First-principles data

Formula & Space group & Functional & DOS within ~0.2 eV of EF [states/eV per atom] & Voigt–Reuss–Hill shear modulus [GPa] & Young's modulus (Voigt–Reuss–Hill average) [GPa] & Elastic stiffness c11 [GPa] & Elastic stiffness c12 [GPa] & Elastic stiffness c13 [GPa] \\
\hline
tetragonal Al4PtSi & P4/mmm & HSE06 & 0.203 & 61.21 & 155.5 & 192.0 & 74.49 & 79.85 \\